Calculated properties

According to r2SCAN, Ba4CaTi5O15 in P4/mmm has an energy of a vacancy of O in a face of 4.26 eV. According to r2SCAN, strontium orthoborate in R3̄c, No. 167 has an energy of a vacancy of O in a face of 6.41 eV. According to r2SCAN+U, MoNa₃O₄ in Pmn2₁, No. 31 has an energy of a vacancy of O in a face of 4.43 eV. At the r2SCAN+U level, HfV3O9 in P21/c (element: O) shows an energy of a vacancy of O in a face of 2.57 eV. According to r2SCAN, Nb₂Zr₆O₁₇ in C2, No. 5 has an energy of a vacancy of O in a face of 4.03 eV. According to r2SCAN+U, VAgTeO₆ in P3̄1c, No. 163 has an energy of a vacancy of O in a face of 1.51 eV. At the r2SCAN+U level, VHfO₄ in P2/c, No. 13 (element: O) shows an energy of a vacancy of O in a face of 4.13 eV. At the r2SCAN+U level, monoclinic zinc tungstate (element: O, face: (0 1 0)) shows an energy of a vacancy of O in a face of 4.83 eV. At the r2SCAN level, CaLaCrVO6 in Pc shows an energy of a vacancy of O in a face of 3.82 eV. At the r2SCAN+U level, V₂CrCsO₇ in P2/c, No. 13 shows an energy of a vacancy of O in a face of 3.60 eV. At the r2SCAN+U level, VCaO₂ in R3̄m, No. 166 shows an energy of a vacancy of O in a face of 6.12 eV. According to r2SCAN+U with 4 eV on Mn, murdochite-type MnNi₆O₈ (element: O, u: Mn 4) has an energy of a vacancy of O in a face of 2.84 eV. At the r2SCAN+U level, 21R-Mn₅Ca₂Ba₇O₂₀ shows an energy of a vacancy of O in a face of 2.49 eV. According to r2SCAN, tetragonal praseodymium orthovanadate in I4₁/amd, No. 141 has an energy of a vacancy of O in a face of 5.01 eV. At the r2SCAN+U level, Mn₃Ca₂O₈ in C2/m, No. 12 (element: O, face: (1 0 0)) shows an energy of a vacancy of O in a face of 2.28 eV. At the r2SCAN+U level, spinel MnFe2O4 in Fd-3m shows an energy of a vacancy of O in a face of 2.94 eV. According to r2SCAN+U, VSrO₃ in P4/mbm, No. 127 (element: O, face: (1 0 0)) has an energy of a vacancy of O in a face of 2.30 eV. According to r2SCAN+U with 1.2 eV on Mo, Mo₂MgO₄ in Fd3̄m, No. 227 (element: O, u: Mo 1.2) has an energy of a vacancy of O in a face of 4.68 eV. At the r2SCAN level, MnMgO₃ ilmenite (element: O, face: (0 1 2)) shows an energy of a vacancy of O in a face of 2.87 eV. According to r2SCAN, SnHf₃O₈ in P2, No. 3 has an energy of a vacancy of O in a face of 2.66 eV. At the r2SCAN+U level, rhodonite (manganese metasilicate) in P1̄, No. 2 shows an energy of a vacancy of O in a face of 5.28 eV. At the r2SCAN+U level, CaMnP2O7 in P-1 shows an energy of a vacancy of O in a face of 4.39 eV. According to r2SCAN+U, VMnO₃-II has an energy of a vacancy of O in a face of 1.86 eV. At the r2SCAN+U level, MnCaGeO₄ in Pnma, No. 62 shows an energy of a vacancy of O in a face of 3.65 eV.